Calculated properties

Within r2SCAN, CsAg2TlCl4 (space group P2/m) is found to have an effective mass of electrons of 0.52 m_e.

LaInSe2 (space group Pmn2_1, #31) was studied in AM05, where its effective mass of electrons equals 0.48 m_e.

InGeTe3 (space group R-3) was studied in r2SCAN+D3(BJ), where its effective mass of electrons equals 0.11 m_e.

Within r2SCAN, SrPbCu4O4 (space group I-4m2, #119) is found to have an effective mass of electrons of 0.70 m_e.

GeSi11 (space group P3m1) was studied in LDA, where its effective mass of electrons equals 0.27 m_e.

Pb3ZnS3Te (space group R3m, #160) was studied in r2SCAN, where its effective mass of electrons equals 0.46 m_e.

SrPbTi2O6 (space group Pmm2, #25) was studied in PBEsol (remark: doubtful), where its effective mass of electrons equals 0.67 m_e.

Ag2AlF5 (space group Immm, #71) was studied in LDA, where its effective mass of electrons equals 0.54 m_e.

Ca4P2IBr (space group P2/m, #10) was studied in PBEsol (remark: doubtful), where its effective mass of electrons equals 0.44 m_e.

In5As3S2O (space group Pmm2) was studied in r2SCAN+D4, where its effective mass of electrons equals 0.10 m_e.

Within r2SCAN, NaLiSe (space group P4_2/mmc, #131) is found to have an effective mass of electrons of 0.29 m_e.

Li2HgPbTe4 (space group I-42m, #121) was studied in r2SCAN (remark: doubtful: the gap is so narrow that the bands may be inverted), where its effective mass of electrons equals 0.17 m_e.

Al4CS4 (space group Cmc2_1, #36) was studied in PBEsol, where its effective mass of electrons equals 0.32 m_e.

Li2Mg2AlGaO6 (space group C2, #5) was studied in LAK, where its effective mass of electrons equals 0.41 m_e.

ScGa4N5 (space group I-4m2) was studied in SCAN, where its effective mass of electrons equals 0.22 m_e.

AgAlTe2 (space group P-4m2, #115) was studied in rVV10, where its effective mass of electrons equals 0.06 m_e.

Y3In3Bi2O14 (space group C2, #5) was studied in r2SCAN, where its effective mass of electrons equals 0.32 m_e.

Within r2SCAN, half-Heusler NbIrSn is found to have an effective mass of electrons of 0.25 m_e.

Within r2SCAN, Al5P3O3 (space group Pmm2) is found to have an effective mass of electrons of 0.40 m_e.

KTlGe2Br6 (space group R3, #146) was studied in AM05, where its effective mass of electrons equals 0.58 m_e.

Within LDA (VWN), YInS2 (space group R3m, #160) is found to have an effective mass of electrons of 0.49 m_e.

CsRbCa2P2 (space group P4mm, #99) was studied in r2SCAN, where its effective mass of electrons equals 0.30 m_e.

Within MS2, TiRhAs (space group F-43m) is found to have an effective mass of electrons of 0.62 m_e.

Within PBEsol, BaMg2SeS2 (space group Immm, #71) is found to have an effective mass of electrons of 0.40 m_e.